## Sr₃Si₂As₄ (C2/c, monoclinic)
TASK results
calculated excess of the least direct gap over the band gap in TASK: 0.06 eV